First-principles data

At the r²SCAN level, TiCdLiNaO4 (I-4, no. 82) (remark: doubtful: the cell and its end members may not have kept one structure) shows a mixing energy relative to Na2CdTiO4 and Li2CdTiO4 in the I-4 structure of -3.244 meV per atom.